Q: What does PBEsol+U give for MgZn2O3 in Cm (Cm order with 44% unlike pairs) (remark: doubtful: it includes the strain energy of another functional's geometry)?
A: The energy per atom referenced to the Cm-ordered phase with 50% unlike pairs is 0.717 meV/atom.